Calculated properties

crystal  space group  functional  result
SnMnZnS₄  Imma  r²SCAN  magnitude of the spin contribution to the manganese magnetic moment in the presence of SOC 4.29 μ_B
HfInNiSe₃  Cmcm  r²SCAN  magnitude of the spin contribution to the nickel magnetic moment in the presence of SOC 0.61 μ_B
Np3CmO8  R-3m  r²SCAN  Cm spin moment magnitude (with SOC) 6.23 μ_B; total spin magnetic moment with spin-orbit coupling 14.47 μB per formula unit
Hg₂CuSrF₈  P1̄  r²SCAN  magnitude of the spin contribution to the copper magnetic moment in the presence of SOC 0.75 μ_B; total spin magnetic moment with spin-orbit coupling 1.00 μB per formula unit
OsFe₂Sr₃O₉  P3̄m1  r²SCAN+U  magnitude of the spin contribution to the iron magnetic moment in the presence of SOC 3.84 μ_B; magnitude of the spin contribution to the osmium magnetic moment in the presence of SOC 0.79 μ_B
UScSe₃  Cmcm  r²SCAN  magnitude of the spin contribution to the uranium magnetic moment in the presence of SOC 2.44 μ_B
Hf2Ag3Au  P4mm  r²SCAN  magnitude of the spin contribution to the hafnium magnetic moment in the presence of SOC 0.19 μ_B
Np₂LiK₃Te₆  C2/m  r²SCAN+rVV10  magnitude of the spin contribution to the neptunium magnetic moment in the presence of SOC 3.09 μ_B
TlCoCrSe3  P21/m  r²SCAN  magnitude of the spin contribution to the cobalt magnetic moment in the presence of SOC 2.14 μ_B; magnitude of the spin contribution to the chromium magnetic moment in the presence of SOC 2.93 μ_B
NpTl₂Cs₃F₉  P3̄m1  r²SCAN+U  magnitude of the spin contribution to the neptunium magnetic moment in the presence of SOC 2.45 μ_B; total spin magnetic moment with spin-orbit coupling 2.87 μB per formula unit
MnTiSb  Pnma  r²SCAN  magnitude of the spin contribution to the titanium magnetic moment in the presence of SOC 1.19 μ_B; magnitude of the spin contribution to the manganese magnetic moment in the presence of SOC 3.46 μ_B; total spin magnetic moment with spin-orbit coupling 2.02 μB per formula unit
PaBaS₃  Pnma  r²SCAN+rVV10  magnitude of the spin contribution to the protactinium magnetic moment in the presence of SOC 0.85 μ_B
Np₂Rb₅F₁₂  P1̄  r²SCAN+U  magnitude of the spin contribution to the neptunium magnetic moment in the presence of SOC 2.88 μ_B; total spin magnetic moment with spin-orbit coupling 6.74 μB per formula unit
BiUS4  P2/m  r²SCAN+rVV10  magnitude of the spin contribution to the uranium magnetic moment in the presence of SOC 1.09 μ_B
SnNiRb₂F₆  Fm3̄m  r²SCAN+U  magnitude of the spin contribution to the nickel magnetic moment in the presence of SOC 1.73 μ_B
TaMn₂Li₃S₆  C2/m  r²SCAN  magnitude of the spin contribution to the manganese magnetic moment in the presence of SOC 4.28 μ_B